- gas-phase dissociation Hacnac → CH3NHC(CH)CH3 + CH3CO, parent molecule: 4-methylamino-3-penten-2-one: PBE0-D3(BJ)//ωB97X-D3(BJ) (remark: not checked against measurements) bond dissociation energy at 0 K 4.63 eV
- amorphous indium gallium oxide with an atomic In:Ga ratio of 3:1, O atom (bonded to 1 In and 2 Ga; 3.45 Å from the defect) at interstitial H (charge -1; as H on metal; nearest metals In at 1.8 Å, In at 2.0 Å, Ga at 2.8 Å, In at 3.0 Å and Ga at 3.7 Å): r2SCAN (remark: not checked against measurements; a learned potential made the glass; usually not the lowest form at this charge; without the cell's charged background, about 0.2 eV higher per unit of positive charge; with the core hole its sign may differ) initial-state O 1s binding-energy shift (relative to its element's mean in the defect-free film) -0.37 eV, initial-state O 1s binding-energy shift (relative to the same atom without the defect) -0.17 eV
- Al$_{2}$O$_{3}$ (amorphous, 7.2 surface F per nm²), surface Al atom (bonded to F and 2 O, and to F of the adsorbate; 1.0 Å below the adsorbate-free surface's top heavy atom) beside intact adsorbed SiF4, coverage 0.90 per nm²: r2SCAN ΔSCF on r2SCAN+rVV10 geometries (remark: its lab check passed, but had no case like this; one small patch, and a learned potential made the glass; the surface is metastable, as it has a lower form; its calibration, in a metal, may not carry over; at best metastable, as a reacted form is lower; a bond of the surface opens) core-level Al 2p3/2 binding energy (from the vacuum level of the adsorbate-free surface, calibrated to one measured line) 81.47 eV
- gas-phase dissociative electron attachment e⁻ + Ti(NHMe)(OMe)3 → Ti(OMe)3 + NHMe⁻: PBE0-D3(BJ)//ωB97X-D3(BJ) (remark: not checked against measurements) thermochemical threshold energy at 0 K 2.79 eV